{"compound": "AlGaMgSe2Te2", "space_group": "C2", "method": "r2SCAN+rVV10", "shear modulus [GPa]": 19.3, "Young's modulus [GPa]": 49.1, "Poisson ratio": 0.28, "density [g/cm³]": 4.44, "hydrostatic bulk modulus [GPa]": 36.3, "universal anisotropy index": 1.3}
{"compound": "Y5Co2O12 (yttrium cobalt oxide)", "space_group": "P1", "method": "r2SCAN+U", "shear modulus [GPa]": 79.0, "Young's modulus [GPa]": 205, "Poisson ratio": 0.30, "density [g/cm³]": 5.30, "hydrostatic bulk modulus [GPa]": 166, "universal anisotropy index": 0.17}
{"compound": "Ba2Sr4Bi3O2 (barium strontium bismuth oxide)", "space_group": "I4/mmm", "method": "r2SCAN+rVV10", "shear modulus [GPa]": 17.6, "Young's modulus [GPa]": 45.7, "Poisson ratio": 0.30, "density [g/cm³]": 5.99, "hydrostatic bulk modulus [GPa]": 38.3, "universal anisotropy index": 1.3}
{"compound": "LaNiPt4", "space_group": "P6/mmm", "method": "r²SCAN", "shear modulus [GPa]": 76.3, "Young's modulus [GPa]": 201, "Poisson ratio": 0.32, "density [g/cm³]": 15.2, "hydrostatic bulk modulus [GPa]": 185, "universal anisotropy index": 0.04}
{"compound": "As2MgSe4", "space_group": "R-3m", "method": "r2SCAN+rVV10", "shear modulus [GPa]": 24.7, "Young's modulus [GPa]": 62.0, "Poisson ratio": 0.25, "density [g/cm³]": 5.15, "hydrostatic bulk modulus [GPa]": 37.3, "universal anisotropy index": 1.1}
{"compound": "B1 lithium chloride", "method": "r²SCAN", "shear modulus [GPa]": 23.9, "Young's modulus [GPa]": 58.3, "Poisson ratio": 0.22, "density [g/cm³]": 2.11, "hydrostatic bulk modulus [GPa]": 34.8, "universal anisotropy index": 0.13, "experiment": "shear modulus 19.26 GPa (rock salt, 295 K, Hill average of single-crystal constants, ultrasonic pulse), Young's modulus 47.97 GPa (NaCl structure, polycrystal, 298 K, Voigt-Reuss-Hill average of single-crystal constants, from single-crystal elastic constants), Poisson's ratio 0.248 (rock salt, 295 K, Hill average of single-crystal constants, ultrasonic pulse), density 2.068 g/cm³ (rock-salt, 298 K), bulk modulus 29.8 GPa"}
{"compound": "Mg-Pt compound MgPt8", "space_group": "I4/mmm", "method": "r²SCAN", "shear modulus [GPa]": 88.1, "Young's modulus [GPa]": 236, "Poisson ratio": 0.34, "density [g/cm³]": 19.2, "hydrostatic bulk modulus [GPa]": 243, "universal anisotropy index": 0.32}
{"compound": "RhHf3S6", "space_group": "R-3", "method": "r²SCAN", "shear modulus [GPa]": 45.8, "Young's modulus [GPa]": 113, "Poisson ratio": 0.23, "density [g/cm³]": 7.03, "hydrostatic bulk modulus [GPa]": 70.6, "universal anisotropy index": 0.31}